## CSi3 (space group P3m1)
PET-OMAD-S (machine-learned potential) results
volume: 15 Å3/atom

## monoclinic ordered PtS0.75Se0.75Te0.5 (space group Pm), [100] axis strained uniaxially by +4.5%
vdW-DF-C09 results
volume: 21 Å3/atom